Relaxed structures from a DFT study of these cases:
- C on O's site with added H near the interface of amorphous Al2O3 on amorphous InGaZn4O7
- C on O's site near the interface of amorphous Al2O3 on amorphous InGaZn4O7

They can include metastable forms and reference structures, such as a clean host or a free molecule. Learned potentials proposed many of the starting structures, and made any amorphous part.

A periodic cell (Al52CGa11HIn11O154Zn44, charge +3), relaxed in r2SCAN:
274
Lattice="11 0 0 0 11 0 0 0 25.5228" pbc="T T T"
Al 3.668 1.389 0.016
Zn 3.601 4.427 0.044
Zn 0.593 1.374 0.169
O 5.565 3.959 0.173
O 8.587 7.755 0.189
Al 10.718 4.605 0.363
Zn 2.273 7.005 0.406
Zn 10.538 7.911 0.438
Zn 5.121 8.675 0.391
Ga 6.679 0.512 0.528
O 7.032 9.741 0.598
In 7.58 5.827 0.661
O 3.238 8.874 0.8
Zn 8.638 2.347 1.401
O 2.997 5.606 1.446
O 6.03 7.211 1.428
O 3.956 1.917 1.682
O 10.434 1.578 1.792
O 6.896 1.384 2.133
O 7.766 4.008 2.055
O 0.888 7.614 2.094
In 7.743 8.452 2.134
In 5.722 3.207 2.248
O 10.844 4.487 2.159
Zn 4.475 6.532 2.355
Zn 1.353 5.706 2.571
O 8.722 6.621 2.599
Zn 2.367 8.909 2.616
Zn 10.645 10.902 2.716
Ga 3.037 0.973 2.993
O 9.524 9.358 2.977
O 1.64 10.704 2.972
Zn 0.31 2.781 3.157
O 4.887 4.885 3.29
Zn 10.462 7.657 3.478
In 8.924 4.82 3.64
O 3.783 7.898 3.61
O 6.936 9.582 3.67
Zn 6.295 0.611 3.825
O 2.136 2.421 3.798
O 4.369 10.982 3.78
O 5.441 2.501 4.364
O 1.92 5.451 4.447
Zn 5.232 8.965 4.41
In 3.428 3.854 4.564
Ga 8.634 10.007 4.623
O 10.154 3.355 4.705
O 10.252 0.177 4.762
Zn 5.722 5.774 4.8
O 0.935 8.409 4.81
Zn 2.598 7.274 5.045
Zn 1.05 10.378 4.978
O 9.93 6.334 5.069
O 7.535 5.013 5.274
O 7.632 0.429 5.364
Zn 4.241 0.559 5.639
O 6.328 7.396 5.561
In 0.334 4.828 5.735
Zn 9.365 1.593 5.858
Ga 8.098 6.858 5.917
O 8.882 8.656 5.881
O 4.601 4.669 6.037
O 2.366 0.24 6.123
In 6.389 3.254 6.136
O 4.937 9.75 6.181
In 10.766 7.976 6.521
O 1.703 3.572 6.696
O 3.23 7.659 6.824
Zn 1.43 1.648 6.943
Zn 6.56 10.756 6.855
O 5.334 1.449 7.025
O 8.124 2.457 7.141
Zn 5.302 8.117 7.195
Zn 2.83 9.584 7.24
O 0.463 6.159 7.46
O 10.624 1.448 7.566
O 0.833 9.312 7.628
O 8.572 6.785 7.769
Zn 4.576 5.127 7.896
O 6.12 3.99 8.201
Zn 2.204 6.866 8.21
O 6.665 9.568 8.379
Zn 4.103 1.189 8.508
Zn 9.609 2.799 8.519
Ga 1.839 3.825 8.534
O 5.525 6.734 8.524
Zn 10.943 10.761 8.469
Zn 6.848 2.243 8.665
Zn 7.185 5.559 8.759
O 3.76 10.29 8.828
O 2.434 2.098 8.88
Zn 10.127 5.697 8.885
O 2.999 5.149 9.029
In 8.187 8.392 9.146
O 8.705 4.411 9.299
O 0.315 3.984 9.538
O 9.411 10.047 9.588
O 5.596 1.332 9.871
O 2.201 7.654 9.943
Zn 5.552 10.192 9.961
O 8.485 1.952 10.13
O 0.993 10.92 10.159
O 10.171 7.03 10.332
Zn 5.419 7.287 10.355
O 7.398 7.006 10.523
In 2.718 9.591 10.511
Ga 8.365 0.21 10.655
In 1.871 1.685 10.905
Ga 8.244 3.663 10.952
Zn 3.337 5.236 10.968
Ga 0.837 7.21 11.039
O 4.617 8.859 11.159
Zn 10.704 9.959 11.213
O 7.082 10.098 11.223
Ga 5.262 2.428 11.299
O 3.52 3.225 11.347
O 6.467 3.841 11.31
Zn 0.159 4.321 11.499
O 3.19 0.269 11.677
Zn 8.822 6.819 11.829
O 4.74 6.189 11.879
O 9.306 4.824 11.97
O 1.535 5.725 12.008
O 0.307 2.456 12.144
O 0.698 8.661 12.123
O 9.399 10.987 12.233
Zn 6.168 5.223 12.696
O 5.383 1.425 12.879
Zn 4.716 7.976 12.915
Ga 9.837 1.577 13.008
Zn 7.586 9.613 13.007
O 8.243 2.525 13.219
Al 3.837 0.578 13.253
Zn 3.498 3.387 13.314
O 8.812 8.022 13.493
Al 2.012 6.219 13.745
O 3.009 7.683 13.792
Zn 10.753 8.427 13.843
O 2.732 1.729 13.929
O 5.189 4.059 13.896
Zn 8.999 4.374 13.861
O 6.259 8.462 14.124
Ga 6.717 1.873 14.23
O 7.531 5.633 14.174
Zn 1.068 2.578 14.263
O 4.124 10.164 14.274
O 2.555 4.663 14.35
O 10.592 1.243 14.615
O 10.642 3.954 14.596
O 0.57 6.81 14.571
O 7.066 10.943 14.594
O 1.064 9.738 14.66
Al 2.72 9.109 14.827
Al 7.63 7.401 14.914
C 5.683 3.505 15.078
Al 5.645 9.892 15.254
H 9.134 1.819 15.627
Al 0.136 10.906 15.588
Al 6.783 4.988 15.759
O 4.478 3.173 15.911
O 9.537 10.103 15.981
O 8.255 1.709 16.061
Al 2.938 4.317 16.128
O 6.403 6.651 16.152
Al 7.945 10.885 16.231
O 1.552 3.209 16.303
Al 10.907 3.962 16.297
O 2.501 6.124 16.335
Al 0.815 6.746 16.302
O 8.934 7.383 16.331
O 3.193 8.91 16.473
O 5.392 0.292 16.598
O 6.687 9.203 16.619
O 8.105 4.433 16.759
O 0.858 0.494 17.004
O 10.735 5.563 17.002
Al 4.891 1.907 17.146
O 0.499 8.302 17.11
Al 9.771 8.758 17.112
O 10.123 2.916 17.39
Al 1.587 1.929 17.585
Al 8.244 2.751 17.608
Al 9.002 5.773 17.603
Al 3.451 6.267 17.84
Al 6.415 7.528 17.763
Al 2.095 8.921 17.816
O 3.325 1.588 17.915
O 7.714 0.068 17.981
O 6.3 2.655 18.047
O 3.28 4.509 17.983
Al 6.072 10.379 18.078
O 5.081 6.474 18.422
O 7.768 6.662 18.582
O 2.49 7.406 18.676
O 9.549 9.468 18.721
O 5.76 8.854 18.937
O 2.317 10.214 18.944
O 1.226 2.892 19.033
O 9.305 4.699 19.127
O 8.861 2.02 19.175
Al 10.332 3.165 19.218
Al 8.994 0.224 19.322
O 5.197 0.338 19.389
Al 3.416 0.557 19.38
Al 2.623 4.085 19.637
Al 5.895 3.11 19.724
O 1.232 5.352 20.016
O 4.073 2.985 20.141
O 6.569 4.709 20.091
Al 5.311 5.934 20.112
Al 10.063 8.606 20.146
Al 8.236 5.679 20.172
O 0.784 8.515 20.223
O 10.729 0.338 20.311
Al 1.991 7.087 20.369
O 9.382 7.08 20.474
Al 1.252 10.251 20.5
O 3.682 5.525 20.598
Al 5.023 8.676 20.567
O 7.844 10.808 20.633
O 2.498 0.541 20.894
Al 6.224 0.386 20.989
O 10.6 3.128 21.019
O 3.325 8.361 21.011
O 5.92 7.227 21.15
O 6.106 2.134 21.186
Al 0.626 4.505 21.439
O 5.337 10.004 21.65
Al 10.805 1.511 21.734
O 9.615 9.248 21.729
Al 4.455 2.62 21.895
O 2.228 3.839 21.985
O 8.439 5.605 22.036
O 1.871 6.645 22.136
Al 9.092 7.341 22.222
Al 8.484 10.518 22.303
O 1.004 10.155 22.435
Al 3.346 5.351 22.492
O 9.291 1.179 22.574
Al 2.412 0.388 22.675
O 4.087 1.157 22.804
O 4.787 4.115 22.809
Al 3.032 8.092 22.782
O 6.876 0.354 22.988
O 1.129 1.696 22.985
O 10.839 4.883 22.992
O 7.684 8.006 23
O 4.275 6.845 23.122
Al 6.034 7.268 23.079
O 10.493 7.532 23.317
O 7.599 3.433 23.404
Al 9.007 4.626 23.355
Al 10.671 9.354 23.428
Al 5.113 10.562 23.411
O 3.319 9.861 23.508
Al 7.928 1.716 23.56
Al 0.873 6.386 23.69
Al 1.704 3.325 23.768
Al 6.094 4.272 24.009
O 9.013 9.989 23.969
O 2.34 5.121 24.074
O 5.796 8.887 24.104
O 6.595 5.933 24.196
O 1.995 7.881 24.24
Al 7.746 8.908 24.584
O 3.108 2.78 24.711
Al 2.166 9.595 25.024
O 5.086 0.413 25.111
O 0.475 3.215 25.127
O 9.113 4.755 25.141
O 0.349 9.551 25.14
O 8.018 1.513 25.281
O 2.218 0.368 25.438
O 0.396 6.165 25.453

A periodic cell (Al52CGa11HIn11O154Zn44, charge +3), relaxed in r2SCAN:
274
Lattice="11 0 0 0 11 0 0 0 25.5228" pbc="T T T"
Al 3.675 1.382 0.005
Zn 3.596 4.419 0.046
Zn 0.598 1.364 0.188
O 5.564 3.957 0.169
O 8.588 7.741 0.186
Al 10.72 4.59 0.359
Zn 2.265 7.011 0.426
Zn 5.123 8.668 0.4
Ga 6.687 0.506 0.533
Zn 10.538 7.897 0.45
O 7.042 9.736 0.602
In 7.582 5.816 0.669
O 3.242 8.877 0.808
Zn 8.638 2.347 1.402
O 2.999 5.601 1.445
O 6.032 7.205 1.429
O 3.954 1.911 1.671
O 10.435 1.574 1.796
O 6.897 1.387 2.131
O 7.763 4.004 2.061
O 0.891 7.608 2.091
In 7.746 8.445 2.142
O 10.848 4.477 2.151
In 5.715 3.205 2.255
Zn 4.475 6.528 2.361
Zn 1.352 5.695 2.572
O 8.726 6.613 2.589
Zn 2.365 8.912 2.629
Zn 10.652 10.902 2.732
Ga 3.041 0.976 2.995
O 9.527 9.356 2.979
O 1.644 10.708 2.973
Zn 0.31 2.781 3.165
O 4.885 4.882 3.298
Zn 10.469 7.66 3.486
In 8.92 4.823 3.649
O 3.786 7.899 3.609
O 6.94 9.584 3.67
Zn 6.304 0.611 3.825
O 2.143 2.432 3.785
O 4.379 10.984 3.769
O 5.437 2.497 4.373
O 1.919 5.461 4.447
Zn 5.227 8.978 4.411
In 3.419 3.86 4.583
Ga 8.637 10.011 4.626
O 10.158 3.366 4.708
O 10.256 0.181 4.768
Zn 5.721 5.782 4.806
O 0.94 8.414 4.8
Zn 2.603 7.281 5.05
Zn 1.054 10.383 5.009
O 9.927 6.341 5.067
O 7.534 5.022 5.28
O 7.638 0.437 5.363
Zn 4.263 0.596 5.625
O 6.331 7.407 5.56
In 0.332 4.846 5.74
Zn 9.372 1.599 5.871
Ga 8.098 6.867 5.935
O 8.887 8.661 5.881
O 4.604 4.677 6.041
O 2.389 0.28 6.104
In 6.395 3.263 6.145
O 4.93 9.769 6.178
In 10.771 7.998 6.523
O 1.72 3.59 6.677
O 3.238 7.676 6.822
Zn 1.438 1.662 6.944
Zn 6.563 10.771 6.857
O 5.347 1.463 7.032
O 8.133 2.474 7.143
Zn 5.323 8.135 7.197
Zn 2.866 9.613 7.222
O 0.464 6.187 7.458
O 10.633 1.477 7.569
O 0.849 9.38 7.561
O 8.569 6.804 7.786
Zn 4.582 5.141 7.9
O 6.125 4.006 8.205
Zn 2.211 6.889 8.208
O 6.667 9.556 8.355
Zn 4.115 1.219 8.515
Zn 9.615 2.832 8.525
Ga 1.841 3.845 8.518
O 5.523 6.747 8.524
Zn 10.958 10.785 8.475
Zn 6.863 2.273 8.687
Zn 7.183 5.572 8.796
O 3.77 10.316 8.827
O 2.44 2.122 8.878
Zn 10.11 5.725 8.884
O 2.994 5.171 9.022
In 8.192 8.418 9.187
O 8.699 4.424 9.334
O 0.305 4.018 9.499
O 9.44 10.071 9.583
O 5.608 1.335 9.881
O 2.178 7.704 9.928
Zn 5.561 10.203 9.939
O 8.474 1.97 10.121
O 1.008 10.944 10.166
O 10.162 7.07 10.329
Zn 5.407 7.311 10.345
O 7.385 7.009 10.535
In 2.73 9.625 10.515
Ga 8.382 0.23 10.645
In 1.885 1.711 10.912
Ga 8.248 3.66 10.998
Zn 3.324 5.231 10.959
Ga 0.83 7.251 11.037
O 7.132 10.04 11.148
O 4.622 8.884 11.163
Ga 5.28 2.416 11.325
O 3.532 3.235 11.345
O 6.459 3.853 11.302
Zn 10.718 10.02 11.251
Zn 0.151 4.351 11.46
O 3.208 0.299 11.689
Zn 8.818 6.843 11.834
O 4.714 6.207 11.853
O 9.315 4.868 11.969
O 1.526 5.749 11.99
O 0.31 2.504 12.113
O 0.698 8.692 12.137
O 9.387 0.043 12.232
Zn 6.148 5.242 12.65
O 5.403 1.471 12.925
Zn 4.701 7.971 12.907
Ga 9.836 1.626 13.044
Zn 7.57 9.632 12.967
O 8.25 2.591 13.175
Al 3.867 0.597 13.269
Zn 3.54 3.385 13.312
O 8.824 8.062 13.503
Al 1.99 6.193 13.738
O 3.007 7.647 13.804
O 5.142 4.186 13.949
Zn 8.998 4.432 13.853
Zn 10.771 8.441 13.859
O 2.776 1.745 13.966
O 7.5 5.704 14.112
O 6.246 8.452 14.113
Zn 1.103 2.646 14.188
O 2.463 4.599 14.339
O 4.12 10.151 14.266
Ga 6.808 1.938 14.352
O 10.766 1.216 14.508
O 7.043 10.9 14.488
O 10.61 3.946 14.604
O 0.553 6.793 14.568
O 1.09 9.702 14.721
Al 2.742 9.079 14.838
Al 7.65 7.452 14.892
C 5.668 3.547 15.086
Al 5.658 9.893 15.215
Al 0.166 10.936 15.571
Al 6.713 5.086 15.661
O 4.466 3.19 15.941
O 7.936 1.692 15.965
O 9.567 10.124 15.952
Al 2.886 4.277 16.123
O 6.411 6.73 16.144
Al 7.963 10.9 16.088
O 1.499 3.157 16.33
Al 10.849 3.863 16.302
O 2.506 6.09 16.315
Al 0.807 6.699 16.295
O 8.976 7.413 16.356
O 3.232 8.869 16.482
O 5.362 0.274 16.594
O 8.167 4.703 16.569
O 6.782 9.286 16.593
H 8.663 3.849 16.675
O 10.761 5.495 17.014
O 0.784 0.489 17.058
Al 4.868 1.891 17.132
O 0.518 8.258 17.128
Al 9.816 8.798 17.095
O 9.789 2.936 17.324
Al 1.594 1.884 17.608
Al 9.059 5.879 17.624
Al 8.076 2.037 17.711
Al 3.458 6.233 17.817
Al 6.42 7.521 17.776
Al 2.121 8.873 17.813
O 7.793 0.181 17.945
O 3.32 1.568 17.946
O 3.246 4.481 17.989
Al 6.115 10.389 18.038
O 6.287 2.575 18.101
O 5.088 6.45 18.408
O 7.767 6.683 18.594
O 2.514 7.366 18.675
O 9.563 9.447 18.733
O 5.787 8.859 18.902
O 2.339 10.173 18.937
O 1.112 2.9 18.974
O 9.298 4.745 19.122
Al 10.226 3.188 19.196
O 8.924 1.909 19.295
Al 9.111 0.13 19.425
O 5.231 0.305 19.382
Al 3.447 0.496 19.381
Al 2.584 4.079 19.637
Al 5.862 3.117 19.745
O 1.22 5.341 20.02
O 6.551 4.707 20.092
Al 5.296 5.934 20.111
O 4.05 2.993 20.154
Al 8.215 5.683 20.175
O 0.812 8.473 20.22
Al 10.098 8.565 20.154
O 10.783 0.279 20.346
Al 2.029 7.048 20.369
O 9.385 7.063 20.482
Al 5.037 8.68 20.549
Al 1.306 10.192 20.526
O 3.663 5.54 20.594
O 7.848 10.745 20.631
O 2.539 0.496 20.898
Al 6.242 0.371 20.997
O 10.573 3.128 21.008
O 3.339 8.36 21.004
O 5.927 7.228 21.13
O 6.092 2.118 21.184
Al 0.601 4.495 21.436
O 5.342 9.995 21.648
Al 10.804 1.513 21.721
O 9.642 9.234 21.727
Al 4.441 2.606 21.905
O 2.212 3.832 21.971
O 8.424 5.6 22.039
O 1.88 6.642 22.141
Al 9.096 7.328 22.229
Al 8.486 10.479 22.317
Al 3.341 5.345 22.495
O 1.048 10.101 22.45
O 9.291 1.153 22.557
Al 2.422 0.368 22.687
O 4.089 1.146 22.819
O 4.783 4.108 22.802
Al 3.038 8.086 22.781
O 6.885 0.339 22.98
O 1.134 1.679 22.957
O 10.829 4.879 22.99
O 7.687 8.019 22.984
O 4.284 6.836 23.111
Al 6.04 7.265 23.076
O 10.496 7.517 23.322
O 7.597 3.418 23.398
Al 8.998 4.62 23.358
Al 10.688 9.334 23.437
Al 5.121 10.546 23.417
O 3.344 9.842 23.514
Al 7.939 1.701 23.556
Al 0.881 6.375 23.695
Al 1.701 3.31 23.76
Al 6.093 4.267 24.006
O 9.027 9.971 23.975
O 2.336 5.105 24.066
O 5.807 8.875 24.111
O 6.607 5.926 24.186
O 2.007 7.866 24.246
Al 7.751 8.897 24.592
O 3.11 2.775 24.701
Al 2.174 9.582 25.024
O 5.097 0.405 25.11
O 0.471 3.197 25.114
O 9.111 4.74 25.142
O 0.358 9.533 25.148
O 8.028 1.5 25.278
O 2.22 0.364 25.401
O 0.398 6.151 25.453

A periodic cell (Al52CGa11HIn11O154Zn44, charge +3), relaxed in r2SCAN:
274
Lattice="11 0 0 0 11 0 0 0 25.5228" pbc="T T T"
Al 3.642 1.378 0.006
Zn 3.578 4.422 0.073
Zn 0.562 1.362 0.181
O 5.538 3.942 0.187
O 8.566 7.755 0.192
Al 10.677 4.607 0.383
Zn 2.239 6.992 0.415
Zn 5.096 8.672 0.394
Ga 6.654 0.502 0.54
Zn 10.51 7.911 0.473
O 7.006 9.731 0.599
In 7.558 5.822 0.676
O 3.211 8.866 0.802
Zn 8.618 2.331 1.417
O 6.007 7.207 1.427
O 2.976 5.606 1.463
O 3.94 1.892 1.677
O 10.416 1.566 1.807
O 6.88 1.372 2.142
O 7.749 3.994 2.065
O 0.871 7.607 2.102
In 7.726 8.446 2.138
O 10.819 4.487 2.175
In 5.702 3.192 2.262
Zn 4.462 6.523 2.368
Zn 1.336 5.699 2.588
O 8.695 6.608 2.593
Zn 2.355 8.899 2.628
Zn 10.646 10.891 2.733
Ga 3.034 0.964 3.005
O 9.516 9.348 2.975
O 1.637 10.696 2.977
Zn 0.303 2.772 3.164
O 4.873 4.874 3.301
Zn 10.453 7.654 3.496
In 8.918 4.811 3.643
O 3.777 7.896 3.614
O 6.931 9.575 3.676
Zn 6.293 0.598 3.836
O 2.132 2.419 3.797
O 4.368 10.971 3.784
O 5.428 2.487 4.377
Zn 5.223 8.963 4.418
O 1.917 5.45 4.455
In 3.415 3.846 4.594
Ga 8.634 9.998 4.626
O 10.155 3.347 4.714
O 10.258 0.163 4.77
Zn 5.723 5.764 4.805
O 0.933 8.4 4.811
Zn 1.055 10.367 5.005
O 9.926 6.325 5.063
Zn 2.597 7.27 5.053
O 7.535 5.003 5.279
O 7.639 0.425 5.363
Zn 4.262 0.568 5.642
O 6.334 7.388 5.56
In 0.332 4.823 5.741
Zn 9.379 1.586 5.86
Ga 8.101 6.85 5.924
O 8.887 8.647 5.878
O 4.61 4.661 6.047
O 2.388 0.243 6.118
In 6.4 3.245 6.143
O 4.951 9.752 6.189
In 10.768 7.976 6.531
O 1.732 3.572 6.678
O 3.251 7.661 6.82
Zn 1.454 1.647 6.942
Zn 6.578 10.753 6.864
O 5.358 1.445 7.032
O 8.143 2.451 7.138
Zn 5.326 8.116 7.199
Zn 2.859 9.588 7.247
O 0.481 6.162 7.452
O 10.65 1.451 7.563
O 0.85 9.335 7.594
O 8.594 6.785 7.772
Zn 4.605 5.125 7.904
O 6.145 3.986 8.205
Zn 2.23 6.858 8.2
O 6.693 9.554 8.378
Zn 4.138 1.187 8.521
Zn 9.634 2.801 8.511
Ga 1.868 3.826 8.52
O 5.55 6.732 8.524
Zn 10.974 10.767 8.476
Zn 6.881 2.246 8.677
Zn 7.21 5.551 8.779
O 3.786 10.29 8.838
O 2.468 2.103 8.873
Zn 10.145 5.693 8.885
O 3.023 5.148 9.029
In 8.217 8.39 9.166
O 8.728 4.398 9.302
O 0.338 4 9.508
O 9.449 10.048 9.59
O 5.637 1.316 9.88
O 2.226 7.668 9.92
Zn 5.586 10.184 9.963
O 8.514 1.94 10.12
O 1.037 10.922 10.161
O 10.195 7.048 10.316
Zn 5.444 7.287 10.352
O 7.423 6.986 10.525
In 2.752 9.59 10.531
Ga 8.395 0.204 10.659
In 1.932 1.681 10.902
Ga 8.29 3.639 10.966
Zn 3.378 5.216 10.963
Ga 0.866 7.218 11.015
O 4.65 8.855 11.165
Zn 10.74 9.98 11.222
O 7.132 10.057 11.21
Ga 5.328 2.398 11.329
O 6.508 3.833 11.297
O 3.581 3.212 11.351
Zn 0.208 4.318 11.475
O 3.244 0.27 11.696
Zn 8.858 6.816 11.824
O 9.36 4.832 11.941
O 4.772 6.183 11.873
O 1.571 5.733 11.985
O 0.362 2.46 12.107
O 0.752 8.671 12.103
O 9.421 10.992 12.24
Zn 6.215 5.219 12.661
O 5.479 1.411 12.908
Zn 4.757 7.968 12.917
Ga 9.891 1.581 13.018
Zn 7.631 9.62 13.014
O 8.301 2.542 13.168
Al 3.929 0.567 13.264
Zn 3.576 3.394 13.313
O 8.86 8.018 13.485
Al 2.043 6.222 13.718
Zn 9.078 4.354 13.821
O 3.052 7.673 13.793
Zn 10.793 8.438 13.817
O 5.244 4.106 13.919
O 2.857 1.733 13.968
O 7.613 5.622 14.139
O 6.313 8.441 14.114
Zn 1.167 2.561 14.208
Ga 6.844 1.898 14.326
O 2.619 4.684 14.331
O 4.17 10.13 14.275
O 10.785 1.204 14.514
O 10.748 3.975 14.514
O 0.603 6.817 14.55
O 7.104 10.9 14.625
O 1.105 9.703 14.672
Al 2.76 9.091 14.834
Al 7.664 7.391 14.896
C 5.728 3.491 15.074
Al 5.687 9.857 15.266
Al 0.188 10.906 15.565
Al 6.861 4.975 15.683
O 4.493 3.174 15.9
O 8.122 1.818 15.959
O 9.57 10.143 15.952
Al 2.991 4.344 16.105
O 6.447 6.594 16.133
Al 8.077 0.091 16.166
Al 0.028 4.031 16.2
O 1.632 3.224 16.27
O 2.5 6.127 16.337
Al 0.832 6.795 16.281
O 8.931 7.418 16.337
O 3.166 8.882 16.496
O 5.332 0.26 16.577
O 6.486 9.077 16.684
O 8.15 4.424 16.757
O 10.744 5.594 16.949
O 0.827 0.478 17.029
Al 4.701 1.806 17.058
O 0.482 8.323 17.119
Al 9.763 8.806 17.096
Al 8.592 2.74 17.347
O 10.348 2.945 17.332
Al 1.482 1.965 17.569
Al 9.018 5.808 17.587
H 5.996 3.642 17.676
Al 6.387 7.528 17.74
Al 3.43 6.293 17.843
Al 2.072 8.934 17.834
O 7.705 0.024 17.902
O 3.213 1.569 17.916
O 3.307 4.525 17.988
Al 6.052 10.338 18.039
O 5.962 2.763 18.087
O 5.06 6.496 18.422
O 7.742 6.634 18.568
O 2.447 7.402 18.692
O 9.539 9.487 18.716
O 8.915 2.027 18.988
O 5.764 8.869 19.013
O 2.306 10.207 18.983
O 1.227 2.916 19.054
O 9.343 4.718 19.099
Al 10.37 3.207 19.219
Al 8.974 0.23 19.271
O 5.185 0.398 19.343
Al 3.377 0.58 19.404
Al 2.601 4.102 19.62
Al 5.742 3.123 19.859
O 1.217 5.341 20.04
O 6.521 4.692 20.068
Al 8.234 5.668 20.144
Al 5.29 5.957 20.116
Al 10.031 8.615 20.142
O 3.959 2.944 20.196
O 0.751 8.519 20.249
O 10.702 0.352 20.314
Al 1.955 7.095 20.387
O 9.352 7.084 20.456
Al 1.222 10.258 20.519
O 3.677 5.498 20.611
Al 4.995 8.677 20.597
O 7.823 10.891 20.605
O 2.471 0.539 20.934
Al 6.18 0.398 20.965
O 10.572 3.13 21.017
O 3.298 8.339 21.034
O 5.889 7.223 21.181
O 5.994 2.125 21.26
Al 0.622 4.488 21.467
O 5.281 10.04 21.643
Al 10.773 1.513 21.744
O 9.55 9.251 21.712
Al 4.293 2.615 21.974
O 2.219 3.813 22.037
O 8.427 5.584 22.009
O 1.847 6.622 22.148
Al 9.057 7.335 22.207
Al 8.453 10.543 22.288
Al 3.321 5.348 22.523
O 0.947 10.161 22.452
O 9.255 1.195 22.576
Al 2.349 0.373 22.724
O 4.744 4.107 22.839
Al 3.007 8.077 22.804
O 4.006 1.147 22.889
O 6.85 0.344 22.991
O 1.077 1.703 23.009
O 10.816 4.864 23.009
O 7.661 7.974 23.018
Al 6.008 7.252 23.101
O 4.247 6.833 23.152
O 10.464 7.528 23.293
O 7.566 3.427 23.407
Al 8.971 4.623 23.358
Al 10.627 9.346 23.441
Al 5.078 10.558 23.42
O 3.284 9.832 23.513
Al 7.891 1.71 23.573
Al 0.836 6.383 23.704
Al 1.653 3.333 23.812
Al 6.064 4.256 24.026
O 8.979 9.991 23.957
O 2.302 5.126 24.104
O 5.768 8.883 24.098
O 6.574 5.913 24.205
O 1.953 7.869 24.248
Al 7.723 8.903 24.584
O 3.063 2.788 24.743
Al 2.131 9.578 25.033
O 5.063 0.394 25.123
O 9.08 4.753 25.143
O 0.432 3.211 25.161
O 0.313 9.54 25.151
O 7.989 1.507 25.291
O 2.186 0.361 25.396
O 0.351 6.166 25.463
